Calculated properties

## 2H-AlN, Sc–vacancy defect pair (ScAl–VN), charge +3, atom: Sc with 4 N at 2.00 to 2.86 Å, part of the defect
r²SCAN results
ground-state q_Bader(Sc): 1.81 e